First-principles data

## In6Te3SeS2, sheet
PBEsol results
remark: doubtful: it includes the strain energy of another functional's geometry
mixing energy relative to isostructural In3Se2S and In3Te2S sheets: -1.358 meV per atom